r2SCAN predicts that Ga₆La₄O₁₅ (Ima2) (remark: signs depend on the cell's orientation) has an e15 coefficient of 0.94 C m⁻², an e24 coefficient of 0.09 C m⁻², an e31 coefficient of -0.01 C m⁻², an e32 coefficient of -0.29 C m⁻² and an e33 coefficient of -0.10 C m⁻².
r2SCAN gives CaHfO₃ (calcium hafnate) (P4mm) (remark: signs depend on the cell's orientation) an e15 coefficient of -5.44 C m⁻², an e31 coefficient of 0.06 C m⁻² and an e33 coefficient of -3.10 C m⁻².